Simulation summary

Q: What does HSE06 hybrid DFT give for the (1 0 0) surface plane of Bi₂KRbO₄ (C2, no. 5) (6.5 Å slab)?
A: The γ_surf is 0.36 J m⁻².

Q: What does r2SCAN+rVV10+SOC give for the (0 1 0) surface plane of Sc₆As₅Se (C2/m, no. 12) (5.7 Å slab) (remark: doubtful: it includes the strain energy of another functional's geometry)?
A: The γ_surf is 1.81 J m⁻².